Calculated properties

Compound  Space group  Case  Functional  Remark  Result
PtGeSb  No. 14  -  LDA  -  density of states within about 0.4 eV of the Fermi level 0.161 states/eV per atom
Ca₂Ga₇Ge  No. 115  neutral V_Ga defect (site 3 of 5), 30-atom simulation cell  r2SCAN  -  density of states within about 0.4 eV of the Fermi level 0.275 states/eV per atom
γ-titanium aluminide  No. 123  Ni_Al defect, 1 out of 16  PBEsol  -  density of states within about 0.4 eV of the Fermi level 0.918 states/eV per atom
Hf5AlSn2  C2/c  Ta substituting for Hf (15-fold site), 1 in 20  HISS  -  density of states within about 0.4 eV of the Fermi level 0.550 states/eV per atom
Ta3CrSe8  P-6m2  -  HSE06  not the ground state  density of states within about 0.4 eV of the Fermi level 0.257 states/eV per atom; spin polarisation near the Fermi level 12.14 %; largest spin moment on one atom 3.095 μB
MnNi₅P  No. 123  neutral V_P defect, 28-atom simulation cell  HSE06  -  density of states within about 0.4 eV of the Fermi level 0.329 states/eV per atom; spin polarisation near the Fermi level -17.92 %; net spin moment of the cell 26.41 μB; largest spin moment on one atom 4.099 μB
Cr3Si-type Nb₃Pt  -  Sc_Pt defect, 1 out of 8  PBEsol  -  density of states within about 0.4 eV of the Fermi level 1.025 states/eV per atom
Cr5WOs2S8  P1  -  r2SCAN+rVV10  -  density of states within about 0.4 eV of the Fermi level 0.461 states/eV per atom